Simulation summary

| compound | system | functional | remark | change in adsorption energy relative to the clean surface (positive = weaker binding) [eV] |
|---|---|---|---|---|
| MoH2Cp2 adsorbed on Mo(321) precovered with 10.8 NH per nm² | slab cell with a surface area of 1.67 nm² | r2SCAN+rVV10//rev-vdW-DF2 | the same calculation in rev-vdW-DF2 missed its lab check on clean surfaces; a pose with a barely broken bond is lower; an adsorbed state may be short-lived; an adsorbate's ring lies on the surface, and has nearly left its metal; it may split as it lands; it binds differently on the clean surface | 4.46 |
| RuCl2(CO)3 adsorbed on Ru(0001) precovered with 7.9 NH per nm² | 1.02 nm² cell | r2SCAN+rVV10//rev-vdW-DF2 | the same calculation in rev-vdW-DF2 missed its lab check on clean surfaces; the layer rearranges into a higher form than its reference, and a lower one may exist; an adsorbed state may be short-lived; it may split as it lands | 1.32 |
| adsorbed SiH₃SiH₂ on the mixed Ni/Si-terminated (111) surface of NiSi with an ethylcyclopentadienyl (EtCp) precoverage of 1.9 per nm² | slab cell with a surface area of 1.54 nm² | RPBE//rev-vdW-DF2 | the same calculation in rev-vdW-DF2 missed its lab check on clean surfaces; the clean surface's cell may differ in width | 0.12 |
| Co(EtCp)2 adsorbed on Si-terminated CoSi2(111) precovered with 8.1 H per nm² | 1.49 nm² cell | RPBE//rev-vdW-DF2 | the same calculation in rev-vdW-DF2 missed its lab check on clean surfaces; includes a transfer of charge that depends on the cell, and is probably overstated; the layer has a lower arrangement that the search missed; it binds differently on the clean surface | 0.57 |